First-principles data

| formula | case | method | remark | C_Q(¹⁷O) [MHz] |
|---|---|---|---|---|
| InGaZnO₄ (amorphous, quench rate = 270 K/ps) | O atom (bonded to 2 In and 1 Ga at 1.82 to 2.20 Å), defect-free, quenched sample 2 | HSE06 on r2SCAN geometries | such values missed their lab check; a learned potential made the glass | 5.81 |